PuBr3 (Cmcm): calculated and measured properties

Formation energy
- calculated, rVV10: -1.972 eV/atom
- calculated, optPBE-vdW: -1.958 eV/atom
- calculated, r2SCAN+D3(BJ): -2.172 eV/atom
- lab: -187.2 kcal/mol, or -2.029 eV/atom (formation enthalpy, 298 K)
- lab: -187.8 kcal/mol, or -2.036 eV/atom (formation enthalpy, 298 K)

Density
- calculated, rVV10: 6.691 g/cm³
- lab: 6.69 g/cm³ (orthorhombic, 293 K)